Calculated properties

With r2SCAN meta-GGA, we obtain for a Ge_{Zn} center in zinc-blende ZnS [F-43m, No. 216] (defect charge of +2) a Bader charge of S (mean over 4 atoms 2.3 Å from the defect's centre) of -0.85 e and a Bader charge of Zn (mean over 12 atoms 3.9 Å from the defect's centre) of 0.95 e.